r2SCAN+rVV10, from the optical spectrum run on Sc₂SbO₂ in #139 finished: ωp,intra = 5.30 eV
r2SCAN, from the optical spectrum run on SnSbTe in #156 finished: ωp,intra = 8.06 eV
PBE, from the optical spectrum run on SrPd in #221, wavelength: 633, thickness: 10 finished: ωp,intra = 3.30 eV
r2SCAN+rVV10, from the optical spectrum run on ScCuP₂ in #129 finished: ωp,intra = 5.13 eV
r2SCAN, from the optical spectrum run on TaWTe₄ in #6, wavelength: 633, thickness: 10 finished: ωp,intra = 1.83 eV
r2SCAN, from the optical spectrum run on LiMgHg in #107 finished: ωp,intra = 7.11 eV
PBEsol, from the optical spectrum run on Mg₅HfAl₂B₄ in #187, wavelength: 532, thickness: 10 finished: ωp,intra = 4.91 eV
r2SCAN+rVV10, from the optical spectrum run on Au₃InSb₂ in #63 finished: ωp,intra = 5.06 eV
r2SCAN, from the optical spectrum run on CaGaN in #129 finished: ωp,intra = 4.22 eV
r2SCAN+rVV10, from the optical spectrum run on AgSb5Te4 in R-3m finished: ωp,intra = 4.41 eV
r2SCAN+rVV10, from the optical spectrum run on BaHgIn₃ in #107 finished: ωp,intra = 5.09 eV
r2SCAN+rVV10, from the optical spectrum run on BaPt2In2 in I4/mmm finished: ωp,intra = 5.39 eV